DFT results

formula & symmetry & theory & result \\
\hline
Sc$_6$RhAs$_2$ & P$\bar{6}$2m, no. 189 & r²SCAN & ε″ (interband, 0.5 eV) 47; ε″ (interband, 0.75 eV) 40; ε″ (interband, 1 eV) 27; ε″ (interband, 1.25 eV) 27; ε″ (interband, 1.5 eV) 24; ε″ (interband, 2 eV) 11 \\
Sc$_2$ZrCu$_3$Al$_3$ & Amm2, no. 38 & r²SCAN & ε″ (interband, 3 eV) 11; ε″ (interband, 5 eV) 12 \\
rock-salt DyAs & - & r²SCAN & ε″ (interband, 3 eV) 9.3; ε″ (interband, 5 eV) 9.5 \\
CaPd2Ag3 & P6/mmm & r²SCAN & ε″ (interband, 0.5 eV) 47; ε″ (interband, 0.75 eV) 42; ε″ (interband, 1 eV) 20; ε″ (interband, 1.25 eV) 16; ε″ (interband, 1.5 eV) 12; ε″ (interband, 2 eV) 8.6 \\
Zr$_6$GaSn & Pm$\bar{3}$, no. 200 & r²SCAN & ε″ (interband, 0.5 eV) 123; ε″ (interband, 0.75 eV) 64; ε″ (interband, 1 eV) 39; ε″ (interband, 1.25 eV) 37; ε″ (interband, 1.5 eV) 28; ε″ (interband, 2 eV) 21 \\
Y$_4$RuIn & F$\bar{4}$3m, no. 216 & r²SCAN & ε″ (interband, 3 eV) 13; ε″ (interband, 5 eV) 6.0 \\
Ti$_5$MnAl$_2$ & I4/mmm, no. 139 & r²SCAN & ε″ (interband, 3 eV) 16; ε″ (interband, 5 eV) 6.1 \\
ScV6Ge6 & P6/mmm & r²SCAN & ε″ (interband, 3 eV) 14; ε″ (interband, 5 eV) 15 \\